Simulation summary

Ag2GeS3 (P21/c) was studied in DFT (r2SCAN), where its density equals 4.79 g cm⁻³, its signed distance to the hull of all other phases (positive above) equals 11 meV/atom and its energy of cohesion equals 3.37 eV per atom. In the lab, Ag2GeS3 (orthorhombic, Cmc21) shows a density of 4.82 g/cm³ (experimental).
the TiTa₅C₃ (201̄) surface (C2/m) was studied in DFT (r2SCAN), where its surface energy per unit area equals 3.0 J/m².
Ba2ScSbO6 (Fm-3m) was studied in r2SCAN+rVV10, where its magnetization M equals 0.0 Bohr magnetons per atom.
the Zr₃Mn₂Ga₆ (011) surface (Pmmn) was studied in DFT (r2SCAN) (remark: on the Mn side of (011), with the saddle 0.27 eV below the gas), where its dissociative adsorption barrier of gas-phase NH₃ (r2SCAN) equals 0.00 eV.
Within r2SCAN+rVV10, Si₂Te (Cmcm) is found to have an elongation ratio of the Wulff shape of 1.26, a flatness of the minimum-surface-energy crystal shape of 3.73, a Wulff area ratio A_{hkl}/A_total for the dominant form of 69 %, an average surface energy of the equilibrium crystal shape of 0.353 J/m², a formation energy of a 5 nm nanoparticle of 0.104 eV per atom and a sphericity Ψ of the equilibrium particle shape of 0.66.
Fe₂Si₃ (P3̄m1) was studied in a calculation of the electrons' pair interaction (RPA screening on LDA's bands), where its Coulomb parameter μ equals 0.42.
Within DFT (r2SCAN), TaNbN (P4/nmm) is found to have a ΔE_f of -0.9 eV per atom.
Within DFT (r2SCAN), the kesterite-type copper magnesium tin selenide (110) surface (remark: on (110), nearest to Se and Sn) is found to have a dissociative adsorption barrier of gas-phase H₂ (r2SCAN) of 0.776 eV.
Within r2SCAN+rVV10, Ag3SbSe3 (R3c) is found to have a density of 6.73 g cm⁻³, a signed distance to the hull of all other phases (positive above) of 23 meV/atom and an energy of cohesion of 3.08 eV per atom.
Th6Mn23-type Y₆Fe₂₃ was studied in DFT (r2SCAN), where its magnetization M equals 1.9 Bohr magnetons per atom. In experiments on Y6Fe23 (Fm-3m), the saturation moment per atom is 1.57 μB (Th6Mn23 type, powder, 4.2 K, Faraday magnetometry).
Y₂Zr₃Si₄ (P2₁/c) was studied in DFT (r2SCAN), where its shear elastic modulus equals 76 GPa and its Young's modulus (Y) equals 186 GPa.
Within band alignment (HSE06, as a correction to r2SCAN+rVV10), the (100) surface of PtAsSe (Pbcn) is found to have a HSE06 driving force for photocatalytic H₂ evolution at pH 7 of -0.04 eV, an E(O₂/H₂O) − E_V (HSE06, pH 7) of 0.57 eV and a limiting overpotential available for splitting neutral water on the most stable crystal face at the HSE06 level of -0.04 eV.
MnNi12Sb3 (P4/mmm) was studied in DFT (r2SCAN), where its ΔE_f equals -0.1 eV per atom.
Within DFT (r2SCAN), Ba₄TiRu₃O₁₂ (R3̄m) is found to have a calculated E_g of 0.3 eV.
RbInBi (P4/nmm) was studied in r2SCAN+rVV10, where its mean atomic volume equals 39 Å^3/atom.
Within r2SCAN+rVV10, the BaPb₂O₂Te (100) surface (P2₁/m) is found to have a surface energy per unit area of 0.3 J/m².